Q: What does RPBE give for N on S's site next to a vacancy of S in 2H-MoS2 in P63/mmc (2H polytype, at the measured lattice, charge -1, C3v symmetry)?
A: The ⟨d(N–Mo)⟩ over 3 Mo neighbors of the defect N is 1.947 angstrom.